{"formula": "hydrolysis of the In–P bond in the InP cluster model In(OH)2(H2O)-PH2 by H2O in aqueous solution", "case": "4 further explicit waters, in pure water, hydrolysis", "xc": "r2SCAN-D4/SMD//B3LYP-D4", "remark": "this method missed its lab check; in ωB97M-V/SMD it lies below a neighboring minimum, so is no barrier from that side; includes the metal's uptake of water; the metal may hold too few waters", "ΔG_TS2 relative to the free reactants (In-P breaking, T = 25 °C) [kJ mol⁻¹]": 16.4}
{"formula": "Mg solute at the Σ19(116)[1-10] symmetric tilt GB in bcc Mo", "case": "substituting for Mo, 1.63 solute atoms per nm²", "xc": "LAK + Landauer transport", "remark": "the same calculation in r2SCAN missed its lab check on pure metals' clean boundaries; may not be converged", "ΔγGB (specific resistance change from the clean GB) [fΩ m²]": 0.013, "resistance-area product [fΩ m²]": 0.910, "mean probability of electron backscattering at the interface [%]": 52.0, "Landauer conductance per unit cross-sectional area [×10¹⁵ S/m²]": 0.5713}